First-principles data

| Crystal | Symmetry | Case | Method | Remark | Result |
|---|---|---|---|---|---|
| rhombohedral Ga₄AlN₂Sb₃ | R3m | - | HISS | - | electronic density of states near the Fermi level (within about 0.2 eV) 0.128 states/eV per atom |
| BaRhCu2 | R3m | - | HSE06 | - | electronic density of states near the Fermi level (within about 0.2 eV) 0.354 states/eV per atom; mean magnitude of the group velocity on the Fermi surface 7.157 10⁵ m/s |
| orthorhombic Hf₂NbCN₂ | Imm2 | - | HISS | - | electronic density of states near the Fermi level (within about 0.2 eV) 0.236 states/eV per atom |
| orthorhombic ruthenium platinum oxide RuPtO₄ | Cmmm | -2.4% biaxial strain in the (001) plane | r²SCAN+SOC | - | electronic density of states near the Fermi level (within about 0.2 eV) 0.569 states/eV per atom; total energy per atom referenced to zero strain 17.22 meV atom⁻¹; mean in-plane stress σ_∥ (positive = tensile) -11.11 GPa |
| tetragonal MgLaMn₂Al intermetallic | I4̄m2 | - | PBEsol | - | electronic density of states near the Fermi level (within about 0.2 eV) 0.738 states/eV per atom; spin polarisation in the vicinity of the Fermi level -6.68 %; polycrystalline shear modulus in the Voigt-Reuss-Hill approximation 37.07 GPa; aggregate Young's modulus Y (VRH) 95.85 GPa; elastic stiffness coefficient c11 119.1 GPa; elastic stiffness coefficient c12 49.71 GPa |
| SrZrCu2 | P4/mmm | - | vdW-DF2 | - | electronic density of states near the Fermi level (within about 0.2 eV) 1.038 states/eV per atom; mean magnitude of the group velocity on the Fermi surface 2.640 10⁵ m/s |
| beta-NiAl | - | +4.5% shear strain between [001] and [110] | WC | - | electronic density of states near the Fermi level (within about 0.2 eV) 0.413 states/eV per atom; mean magnitude of the group velocity on the Fermi surface 7.051 10⁵ m/s |
| tetragonal ruthenium palladium nickel germanide RuPd₂NiGe₂ | P4̄m2 | - | GAM | - | electronic density of states near the Fermi level (within about 0.2 eV) 0.871 states/eV per atom |
| monoclinic vanadium tungsten nitride VW₂N₃ | Cm | on the lattice of TaW2N3 | HISS+SOC | doubtful: the run may have ended in a false, metastable or unconverged electronic or spin state | electronic density of states near the Fermi level (within about 0.2 eV) 0.315 states/eV per atom |
| tetragonal HfMoCu intermetallic | P4/nmm | - | r2SCAN | - | electronic density of states near the Fermi level (within about 0.2 eV) 0.425 states/eV per atom |
| orthorhombic Cu₃Al intermetallic | Imm2 | on the lattice of Ag3Al | LDA | - | electronic density of states near the Fermi level (within about 0.2 eV) 0.358 states/eV per atom; mean magnitude of the group velocity on the Fermi surface 8.607 10⁵ m/s |
| orthorhombic HfAl₅ intermetallic | Cmmm | -1% uniaxial strain along [001] | PBEsol | - | electronic density of states near the Fermi level (within about 0.2 eV) 0.517 states/eV per atom; total energy per atom referenced to zero strain 0.543 meV atom⁻¹; uniaxial normal stress (compression negative) -1.293 GPa |
| tetragonal titanium molybdenum nitride TiMoN₂ | I4₁/amd | on the lattice of TiNbN2 | HSEsol | - | electronic density of states near the Fermi level (within about 0.2 eV) 0.496 states/eV per atom |
| cubic WRu₂Cu intermetallic | Fm3̄m | - | r2SCAN | - | electronic density of states near the Fermi level (within about 0.2 eV) 1.057 states/eV per atom; mean magnitude of the group velocity on the Fermi surface 3.117 10⁵ m/s |
| hexagonal Mg₂AgAl intermetallic | P6₃/mmc | - | HSE06 | - | electronic density of states near the Fermi level (within about 0.2 eV) 0.236 states/eV per atom |
| hexagonal scandium rhodium boride ScRh₃B₂ | P6/mmm | - | r2SCAN | - | electronic density of states near the Fermi level (within about 0.2 eV) 0.393 states/eV per atom |
| SrPdP | I41md | -1.5% uniaxial strain along [100], other dimensions held | PBEsol | - | electronic density of states near the Fermi level (within about 0.2 eV) 0.417 states/eV per atom; total energy per atom referenced to zero strain 1.903 meV atom⁻¹; uniaxial normal stress (compression negative) -1.953 GPa |
| tetragonal HfRh₆Ga intermetallic | P4/mmm | - | WC | - | electronic density of states near the Fermi level (within about 0.2 eV) 0.843 states/eV per atom |
| tetragonal copper silver tin telluride CuAg₂SnTe₄ | I4̄2m | - | TM | - | electronic density of states near the Fermi level (within about 0.2 eV) 0.490 states/eV per atom |
| WMo3N4 | Cmm2 | - | r2SCAN | - | electronic density of states near the Fermi level (within about 0.2 eV) 0.535 states/eV per atom |
| cubic magnesium zirconium nitride MgZr₃N | Pm3̄m | on the lattice of MgTi3N | PBEsol+SOC | - | electronic density of states near the Fermi level (within about 0.2 eV) 0.366 states/eV per atom |
| trigonal SnPb₃CGe₃ | P3m1 | - | LDA | - | electronic density of states near the Fermi level (within about 0.2 eV) 0.204 states/eV per atom |
| RuCuAl2 | Cmme | - | LDA | - | electronic density of states near the Fermi level (within about 0.2 eV) 0.464 states/eV per atom |
| Y3In2Al | P4/mmm | - | r²SCAN+SOC | - | electronic density of states near the Fermi level (within about 0.2 eV) 0.579 states/eV per atom |